DFT results

## MoTiZr2C4 [C2/m], neutral Zr-on-Ti antisite defect, 32-atom cell, from the pure elements
r2SCAN meta-GGA results
E_f: 0.19 eV

## CuAlBr4 [C2]
DFT (PBEsol) results
cell parameter a: 8.118 angstrom
b-axis length: 10.43 angstrom
lattice constant c: 5.741 angstrom
mass density: 3.963 g/cm³
mean nearest-neighbour distance: 2.342 angstrom
average nearest-neighbor distance around Al (CN = 4): 2.326 angstrom

## CaK3HP2O8 [C2/m], neutral interstitial He, 30-atom cell, from the pure elements
r2SCAN meta-GGA results
E_f: 0.34 eV

## BeSr2P2(100) slab [Cmc2_1], 5.9 Å film
DFT (PBEsol) results
electron affinity χ: 2.90 eV

## Hf3C2O [C2/m]
DFT (PBEsol) results
DOS within ~0.4 eV of E_F: 0.240 states/eV per atom

## PtCo2Fe13 [P4/mmm], Ni atom occupying a Fe lattice site (site 4 of 4), 7.69% Ni
optB88-vdW results
DOS within ~0.4 eV of E_F: 0.874 states/eV per atom
spin polarization near the Fermi level: -36.99 %
total magnetic moment per cell: 35.65 Bohr magnetons
highest spin magnetic moment among all atomic sites: 2.650 Bohr magnetons

## BiCuCa [P6_3mc]
HSE06 hybrid DFT results
DOS within ~0.4 eV of E_F: 0.033 states/eV per atom

## LaBiAl2O6 [Imm2], P substituting for O (site 2 of 3), 16.7% P
DD-RSH-CAM results
remark: doubtful
total magnetic moment per cell: 0.250 Bohr magnetons
highest spin magnetic moment among all atomic sites: 0.086 Bohr magnetons

## Co3Si(001) slab [Cmcm], 3.6 Å film
HSE06 hybrid DFT results
theoretical energy gap: 0.00 eV
expt.: bulk Co3Si (phase not stated): band gap 0 eV (metallic, no gap)

## Hf2CaBaO6 [Imm2], neutral O vacancy (site 2 of 3), 30-atom cell, from the pure elements
DFT (PBEsol) results
E_f: 6.64 eV

## Cd3SSe2(10-10) slab [P6_3mc], 3.7 Å film
HSE06 hybrid DFT results
ionisation energy: 6.12 eV

## ordered CdS0.6Se0.4(010) slab [Cm], 6.3 Å film
optB88-vdW results
ionisation energy: 5.82 eV

## Pt4BaSi4 [I4/m]
DFT-LDA results
DOS within ~0.2 eV of E_F: 0.278 states/eV per atom

## CuPt6Zr [P4/mmm]
DFT (PBEsol) results
DOS within ~0.4 eV of E_F: 0.769 states/eV per atom

## CdZn7O8 [P3m1], neutral O vacancy (site 1 of 8), 48-atom cell, from the pure elements
DFT-LDA results
remark: doubtful: it includes the strain energy of another functional's geometry
E_f: 4.98 eV

## CdK2GeSe4(100) slab [I-42m], 11.9 Å film
WC results
theoretical energy gap: 1.91 eV